Within PBEsol, Ag2SnP2 [P-3m1] is found to have an average DOS within approximately ±0.2 eV of the Fermi level of 0.408 states/eV per atom.
HfPt2Se5Te [P3m1] (+0.75% biaxial strain in the (0001) plane) was studied in rVV10, where its average DOS within approximately ±0.2 eV of the Fermi level equals 0.182 states/eV per atom, its E_strained − E_unstrained equals 1.192 meV atom⁻¹ and its half-trace of the in-plane stress tensor (compression negative) equals 1.002 GPa.
Within r²SCAN-L, BaCuP2Sr [Cmc2_1] (+1% biaxial strain in the (001) plane) is found to have an average DOS within approximately ±0.2 eV of the Fermi level of 0.613 states/eV per atom.
Fe2Si [P-3m1] (-0.8% uniaxial strain along [0001]) was studied in r2SCAN (remark: doubtful), where its average DOS within approximately ±0.2 eV of the Fermi level equals 0.354 states/eV per atom, its near-E_F spin polarization equals 73.14 % and its highest spin moment of any atom equals 2.760 μB.
Within OFR2, Cu2Ge3SiSr2 [Amm2] is found to have an average DOS within approximately ±0.2 eV of the Fermi level of 0.337 states/eV per atom.
C4TaTi2V3 [P-3m1] (at 4 GPa) was studied in AM05, where its average DOS within approximately ±0.2 eV of the Fermi level equals 0.576 states/eV per atom, its near-E_F spin polarization equals 7.22 % and its highest spin moment of any atom equals 0.607 μB.
Cd5Sr [F-43m] was studied in PBEsol, where its average DOS within approximately ±0.2 eV of the Fermi level equals 0.417 states/eV per atom, its elastic stiffness constant C11 equals 33.57 GPa, its elastic stiffness constant C12 equals 49.22 GPa and its elastic stiffness constant C44 equals 10.57 GPa.
Ag2MnPt [P4/mmm] (at 2.5 GPa) was studied in HSE06, where its average DOS within approximately ±0.2 eV of the Fermi level equals 0.210 states/eV per atom, its near-E_F spin polarization equals -2.70 % and its highest spin moment of any atom equals 4.571 μB.
Within EV93, CuIr2 [P2/m] is found to have an average DOS within approximately ±0.2 eV of the Fermi level of 1.161 states/eV per atom.
Within PBEsol, FeO6Pb2Ti [Fm-3m] is found to have an average DOS within approximately ±0.2 eV of the Fermi level of 0.330 states/eV per atom, a near-E_F spin polarization of -98.53 % and a highest spin moment of any atom of 1.557 μB.
IrNi3Zr2 [R-3m] was studied in PBEsol, where its average DOS within approximately ±0.2 eV of the Fermi level equals 0.879 states/eV per atom.
CuW8 [I4/mmm] was studied in PBEsol, where its average DOS within approximately ±0.2 eV of the Fermi level equals 0.756 states/eV per atom.
hexagonal Si2Y (-2% uniaxial strain along [0001]) was studied in r2SCAN, where its average DOS within approximately ±0.2 eV of the Fermi level equals 0.556 states/eV per atom, its Fermi-surface average of v_F equals 7.357 10⁵ m/s, its E_strained − E_unstrained equals 3.047 meV atom⁻¹ and its applied uniaxial stress (σ > 0 for tension) equals -2.412 GPa.
Within LDA (VWN), Mo3Re5 [P4/mmm] is found to have an average DOS within approximately ±0.2 eV of the Fermi level of 0.882 states/eV per atom.
Within MS-B86bl, AgAu2Pb2Pd3 [Amm2] is found to have an average DOS within approximately ±0.2 eV of the Fermi level of 0.501 states/eV per atom.
CCePRu2 [Cmcm] (+2.25% biaxial strain in the (001) plane) was studied in r2SCAN (remark: doubtful: the average over energy may be far from the value at the Fermi level itself, and can even change the other way), where its average DOS within approximately ±0.2 eV of the Fermi level equals 1.089 states/eV per atom.
CsSe2Sm [R-3m] was studied in SCAN+rVV10, where its average DOS within approximately ±0.2 eV of the Fermi level equals 0.576 states/eV per atom, its Fermi-surface average of v_F equals 0.856 10⁵ m/s, its near-E_F spin polarization equals 99.99 % and its highest spin moment of any atom equals 5.096 μB.
Nb4Ti [C2/m] (+0.8% uniaxial strain along [100]) was studied in r2SCAN, where its average DOS within approximately ±0.2 eV of the Fermi level equals 1.328 states/eV per atom, its E_strained − E_unstrained equals 0.390 meV atom⁻¹ and its applied uniaxial stress (σ > 0 for tension) equals 1.085 GPa.
RuIrO4 [Cmmm] was studied in r2SCAN, where its average DOS within approximately ±0.2 eV of the Fermi level equals 0.433 states/eV per atom.
RhTi7 [Fm-3m] was studied in r2SCAN (remark: doubtful: the average over energy may be far from the value at the Fermi level itself, and can even change the other way), where its average DOS within approximately ±0.2 eV of the Fermi level equals 1.692 states/eV per atom.
HfIr6Ta [Fm-3m] was studied in MS1, where its average DOS within approximately ±0.2 eV of the Fermi level equals 0.513 states/eV per atom.
A two-dimensional crystal of Ge2S3Te (+0.8% biaxial strain in its plane) was studied in LDA, where its average DOS within approximately ±0.2 eV of the Fermi level equals 0.246 states/eV per atom.
CuNb3 [Cmmm] (on the lattice of V3Cu) was studied in r2SCAN, where its average DOS within approximately ±0.2 eV of the Fermi level equals 0.463 states/eV per atom, its Fermi-surface average of v_F equals 6.268 10⁵ m/s, its arithmetic mean of the Voigt and Reuss shear moduli equals 130.5 GPa, its modulus of elasticity (Hill average) equals 355.2 GPa, its Voigt-Reuss-Hill Poisson ratio ν_VRH equals 0.361 and its polycrystalline longitudinal sound velocity equals 7.340 km s⁻¹.
BFeY [P4/nmm] (at 4 GPa) was studied in PBEsol, where its average DOS within approximately ±0.2 eV of the Fermi level equals 1.015 states/eV per atom, its near-E_F spin polarization equals -21.99 %, its highest spin moment of any atom equals 0.860 μB, its MCA energy (positive for easy-axis anisotropy) equals 0.025 meV atom⁻¹, its MAE per unit volume (positive for easy-axis anisotropy) equals 0.269 MJ/m³ and its element-resolved orbital moment for the most magnetic element equals 0.024 μB.